According to r2SCAN, an O atom (bonded to 1 In, 1 Ga and 2 Zn; 3.20 Å from the defect) at interstitial H (charge -1; as H on metal; nearest metals Ga at 1.6 Å, In at 2.9 Å, Zn at 2.9 Å, In at 3.1 Å and Zn at 3.1 Å) in amorphous InGaZnO4 of low density (4.75 g/cm³) (remark: such values missed their lab check; a learned potential made the glass; the structure isn't a minimum in HSE06; usually not the lowest form at this charge; includes a lasting rearrangement of the glass) has a NQCC C_Q for ¹⁷O of -2.79 MHz and an electric field gradient asymmetry parameter of 0.36.
According to r2SCAN, an O atom (bonded to 2 Ga and 1 Zn; 2.95 Å from the defect) at an O vacancy (charge +2; the missing O was bonded to 1 Ga and 2 Zn; nearest metals Zn at 2.4 Å, Zn at 2.5 Å, Ga at 3.0 Å, Zn at 3.6 Å and Zn at 3.6 Å) in In-Ga-Zn oxide (amorphous, 1:1:2 metal atomic ratio) (remark: such values missed their lab check; a learned potential made the glass) has a NQCC C_Q for ¹⁷O of 4.01 MHz and an electric field gradient asymmetry parameter of 0.47.
According to r2SCAN, an O atom (bonded to 3 In and 1 Zn; 3.24 Å from the defect) at an O vacancy holding one H (charge +1; as H on metal; the missing O was bonded to 3 In and 1 Zn; nearest metals Zn at 1.6 Å, In at 2.1 Å, In at 2.6 Å, Zn at 3.0 Å and In at 3.0 Å) in In-Ga-Zn oxide (amorphous, 5:1:3 metal atomic ratio) (remark: such values missed their lab check; a learned potential made the glass) has a NQCC C_Q for ¹⁷O of -2.60 MHz and an electric field gradient asymmetry parameter of 0.16.
At the HSE06 on r2SCAN geometries level, an O atom (bonded to 4 Zn; 3.92 Å from the defect) at interstitial H (charge +1; as a hydroxyl; nearest metals Zn at 2.3 Å, Zn at 2.3 Å, Zn at 2.5 Å, Zn at 2.5 Å and In at 2.6 Å) in amorphous In-Zn oxide (In:Zn = 1:3) (remark: such values missed their lab check; a learned potential made the glass) shows a NQCC C_Q for ¹⁷O of 4.11 MHz.
According to HSE06 on r2SCAN geometries, an O atom (bonded to 1 In, 1 Ga and 1 Zn; 3.84 Å from the defect) at interstitial H (charge +1; as a hydroxyl; nearest metals Ga at 2.4 Å, In at 2.5 Å, Zn at 2.8 Å, Ga at 2.9 Å and In at 3.4 Å) in amorphous In-Ga-Zn oxide (In:Ga:Zn = 2:2:1) (remark: such values missed their lab check; a learned potential made the glass) has a NQCC C_Q for ¹⁷O of 4.97 MHz.
At the HSE06 on r2SCAN geometries level, an O atom (bonded to 1 In, 1 Ga and 1 Zn at 1.80 to 2.12 Å) in In-Ga-Zn oxide (amorphous, 3:1:2 metal atomic ratio) (pristine, quenched model 7) (remark: such values missed their lab check; a learned potential made the glass) shows a NQCC C_Q for ¹⁷O of 5.30 MHz.
At the r2SCAN with semicore states level, an O atom (bonded to 2 In and 2 Zn at 1.99 to 2.18 Å) in In-Ga-Zn oxide (amorphous, 2:1:2 metal atomic ratio) (pristine, quenched model 1) (remark: such values missed their lab check; a learned potential made the glass) shows a NQCC C_Q for ¹⁷O of -2.21 MHz.
According to r2SCAN, an O atom (bonded to 2 In and 1 Ga; 3.40 Å from the defect) at an O vacancy holding two H (charge +2; as one H on metal and a hydroxyl; the missing O was bonded to 3 In and 1 Ga; nearest metals In at 2.1 Å, Ga at 2.1 Å, In at 2.4 Å, In at 2.6 Å and In at 3.3 Å) in amorphous In-Ga oxide (In:Ga = 2:1) (remark: such values missed their lab check; a learned potential made the glass) has a NQCC C_Q for ¹⁷O of 4.16 MHz and an electric field gradient asymmetry parameter of 0.35.
According to r2SCAN with semicore states, an O atom (bonded to 1 In and 2 Zn at 1.92 to 2.04 Å) in amorphous In-Ga-Zn oxide (In:Ga:Zn = 1:3:6) (defect-free, quenched sample 4) (remark: such values missed their lab check; a learned potential made the glass) has a NQCC C_Q for ¹⁷O of 3.70 MHz.
At the LAK on r2SCAN geometries level, an O atom (bonded to 2 In, 1 Ga and 1 Zn at 2.02 to 2.18 Å) in amorphous In-Ga-Zn oxide (In:Ga:Zn = 3:2:1) (defect-free, quenched sample 2) (remark: such values missed their lab check; a learned potential made the glass) shows a NQCC C_Q for ¹⁷O of -2.78 MHz.
According to LAK on r2SCAN geometries, an O atom (bonded to 1 In, 2 Ga and 1 Zn at 1.88 to 2.23 Å) in In-Ga-Zn oxide (amorphous, 1:2:1 metal atomic ratio) (pristine, quenched model 4) (remark: such values missed their lab check; a learned potential made the glass) has a NQCC C_Q for ¹⁷O of 1.12 MHz.
At the r2SCAN with semicore states level, an O atom (bonded to 2 In and 1 Zn at 1.93 to 2.19 Å) in amorphous In-Ga-Zn oxide (In:Ga:Zn = 5:1:6) (defect-free, quenched sample 3) (remark: such values missed their lab check; a learned potential made the glass) shows a NQCC C_Q for ¹⁷O of 4.21 MHz.